{"compound": "Be3PdNi2", "space_group": "P4/mmm", "method": "r²SCAN", "bulk resistivity at room temperature [μΩ·cm]": 7.2}
{"compound": "PdSrH", "space_group": "P4/mmm", "method": "r²SCAN", "bulk resistivity at room temperature [μΩ·cm]": 11.0}
{"compound": "Cu4KRbSi2", "space_group": "P-6m2", "method": "GGA-PBEsol", "bulk resistivity at room temperature [μΩ·cm]": 19.0}
{"compound": "AlGaNi2", "space_group": "Fm-3m", "method": "GGA-PBEsol", "bulk resistivity at room temperature [μΩ·cm]": 7.6}
{"compound": "BeIrCoTi", "space_group": "F-43m", "method": "GGA-PBEsol", "bulk resistivity at room temperature [μΩ·cm]": 12.5}
{"compound": "Ac4As3Br", "space_group": "Pm-3m", "method": "r²SCAN", "bulk resistivity at room temperature [μΩ·cm]": 29.5}
{"compound": "La3Al", "space_group": "Pm-3m", "method": "GGA-PBEsol", "bulk resistivity at room temperature [μΩ·cm]": 89.9}
{"compound": "Al2NiCa", "space_group": "Cmcm", "method": "r²SCAN", "bulk resistivity at room temperature [μΩ·cm]": 15.3}